First-principles data

The (11-20) surface plane of Ga3P2As in P3m1 (7.9 Å film) was studied in rSCAN (remark: doubtful: it includes the strain energy of another functional's geometry), where its surface formation energy equals 0.8 J/m².
Within PET-OMAD-S (machine-learned potential), CuSnP2 in I-42d is found to have a G_VRH of 12.06 GPa, a Young's modulus E in the Hill approximation of 34.43 GPa, an elastic stiffness c11 of 84.01 GPa, an elastic stiffness c12 of 78.37 GPa, an elastic stiffness c13 of 73.45 GPa and an elastic stiffness c33 of 97.06 GPa.
The (10-10) surface of wurtzite GaAs in P63mc (14.1 Å film) was studied in bond-order (force field), where its surface formation energy equals 0.9 J/m². When GaAs (F-43m) is measured, the surface energy is 0.87 J/m² ((110) face, fracture energy, fracture experiments).
In5Al2As5Sb2 in R3m was studied in LDA (remark: doubtful: it includes the strain energy of another functional's geometry), where its E_f equals -0.2 eV/atom.
The (110) surface plane of chalcopyrite AGSe in I-42d (6.4 Å film) was studied in PBE, where its EA equals 4.1 eV.
Within PBEsol, a neutral Mg vacancy (site 2 of 2) in Mg3Zn2O5 in R-3m (40-atom cell, from the pure elements) is found to have a defect formation enthalpy ΔHf of 7.3 eV.
Substitutional indium on the nickel site in ilmenite nickel(II) titanate (1 in 8) was studied in r2SCAN (remark: not the ground state), where its ΔE_sub equals 0.0 eV.
Within SevenNet-0 (machine-learned potential), a neutral missing sulfur atom (site 1 of 4) in NbW3S8 in Pmm2 (24-atom cell, from the pure elements) (remark: doubtful: it includes the strain energy of another functional's geometry) is found to have a defect formation enthalpy ΔHf of 3.0 eV.
A neutral missing vanadium atom in ScV4N5 in P4/mmm (30-atom cell, from the pure elements) was studied in LDA (remark: doubtful: it includes the strain energy of another functional's geometry), where its defect formation enthalpy ΔHf equals 3.9 eV.
Within r2SCAN, the (110) surface of monoclinic CoGe in C2/m (10.7 Å film) is found to have an electronic DOS in a window of about ±0.2 eV centered on the Fermi energy of 0.715 states/eV per atom.
Within rev-vdW-DF2, a neutral H interstitial in WMo3Se5Te3 in P3m1 (36-atom cell) is found to have a greatest distance moved by any host atom of 0.082 angstrom.
Within PBEsol, substitutional indium on the silicon site in YSi2 (yttrium disilicide) in P6/mmm (1 in 16) is found to have a cell length a of 4.123 angstrom, a c of 3.891 angstrom, a mean dopant–neighbour distance over the 3 closest atoms of 2.524 angstrom and a relative variation of the volume per atom of 2.440 %.